DFT results

At the r2SCAN+SOC level, HfZr$_2$TiN$_4$ (11$\bar{2}$0) [P3m1] (6.2 Å film) shows a work function of 3.82 eV.
At the PBEsol+DMFT level, Mn$_2$FeSn [F$\bar{4}$3m] shows a largest lasting moment of a d shell in the paramagnet of 2.930 μB and a largest instantaneous moment of a d shell of 3.224 μB.
According to LDA, the point defect Ta$_\text{Zn}$ in wurtzite ZnSe [P6$_3$mc] (12.5% Ta) (remark: doubtful: the moment doesn't fit the electron count, so bands are partly filled on this k-mesh) has a computed widest gap near the Fermi level of 1.336 eV and a computed gap between filled and empty levels of 0.000 eV. Experimentally, undoped ZnSe (wurtzite, P63mc) has a band gap of 2.8 eV.
According to r²SCAN, V substituting for Mo (6-fold site) in tetragonal Mo5Si3 [I4/mcm] (5% V) has a lattice constant a of 9.639 Å, a lattice constant c of 4.865 Å, a mean distance from the doped site to its 6 nearest neighbours of 2.493 Å and a change in volume per atom of -0.644 %.
According to MACE-MPA-0 (machine-learned potential), Ba$_3$Au$_4$ (010) [Immm] (11.7 Å film) has a surface energy of 0.43 J/m².
According to vdW-DF-cx, RbNaCdTeSe [Ama2] has an energy of mixing from RbNaCdTe2 and RbNaCdSe2 in the P2/m structure of 4.544 meV/atom.
At the r²SCAN level, the point defect Ag$_\text{Ir}$ in IrN$_2$ [P2$_1$/c] (1 in 16) (remark: doubtful) shows a substitution energy of 3.26 eV.
According to r²SCAN, the point defect Mg$_\text{Ca}$ in CaZn [P6$_3$/mmc] (25% Mg) has a lattice constant a of 4.365 Å, a lattice constant c of 12.62 Å, a mean distance from the doped site to its 6 nearest neighbours of 2.793 Å and a change in volume per atom of -9.397 %.